Crystal; Space group; Case; Functional; Result
NbWSe4; P-6m2, hexagonal; substitutional tantalum impurity at the niobium site, 1 out of 4; DFT (LDA); density of electronic states g(E) within roughly 0.4 eV on either side of the Fermi level 0.394 states/eV per atom
delafossite AgInO2; R-3m; (11-20) surface, 6.6 Å film; DFT-PBEsol; IP 5.2 eV